When WPdNi6 [P4/mmm] is calculated with PBEsol, the lowest zone-center optical phonon frequency (negative if imaginary) is 120.0 cm^-1.
When tetragonal ScMnNS [P4/mmm] is calculated with r2SCAN, the theoretical density is 4.302 g/cm^3, the nearest-neighbor distance averaged over all atoms is 2.357 Å, the a-axis length is 3.333 Å, the c lattice constant is 5.072 Å and the Mn-site bond length averaged over the 6 nearest neighbours is 2.416 Å.
We ran PBEsol on tetragonal Bi3O4At [P4/mmm] and found that its E_f is -1.2 eV/atom.
When tetragonal LiBSe2 [I-42d] (uniaxially strained by -1.5% along [001], zero transverse strain) is calculated with LDA, the average electron effective mass is 0.38 m_0.
We ran EAM (force field) on tetragonal Fe5Pt4Co [P4/mmm] and found that its volume is 12 Å3/atom.
When rhombohedral ScTi2AlO6 [R3] (at the lattice parameters of ScTi2VO6) is calculated with PBEsol, the magnetic moment per atom is 0.2 μ_B/atom.
We ran r2SCAN on InSn2Sb3 [Cmcm] and found that its volume is 29 Å3/atom.
We ran LDA on cubic ReNi7 [Fm-3m] and found that its magnetic moment per atom is 0.1 μ_B/atom.
We ran GFN1-xTB (tight binding) on trigonal NbW3Se7Te [P3m1] ([1-100] axis strained uniaxially by +1.5%) and found that its electronic DOS in a window of about ±0.4 eV centered on the Fermi energy is 0.367 states/eV per atom.
When orthorhombic MnFePtCo [Imm2] ([100] axis strained uniaxially by -2.4%) is calculated with PBEsol+DMFT, the largest paramagnetic-state d-shell local moment at long times is 2.625 μB and the maximum short-time (τ = 0) d-shell moment is 3.099 μB.
We ran r²SCAN+SOC on Hf6MoCu [Pmmm] and found that its electronic DOS in a window of about ±0.2 eV centered on the Fermi energy is 1.024 states/eV per atom.
When rhombohedral Pd2S3 [R-3m] is calculated with optB88-vdW (remark: without LO-TO splitting), the highest optical phonon frequency at Γ is 293 cm^-1.
We ran r2SCAN on trigonal Ta2TiSiC4 [P3m1] (P3m1-type order, 10% pairs of dissimilar atoms) and found that its volume is 13 Å3/atom.
We ran r2SCAN on L10 PtMn (ε_biax = +2% in the (100) plane) and found that its magnetic moment per atom is 0.0 μ_B/atom.
When orthorhombic AuAgPdSn [Ama2] (at the lattice parameters of AuCuPdSn) is calculated with r2SCAN, the 589 nm reflectivity is 57.84 %, the index of refraction at 589 nm is 1.933, the imaginary part of the refractive index at 589 nm is 3.120, the index of refraction at 193 nm is 1.502 and the imaginary part of the refractive index at 193 nm is 1.729.
When tetragonal Hf2NiRh [P4/mmm] is calculated with PET-OMat-S (machine-learned potential), the volume is 17 Å3/atom.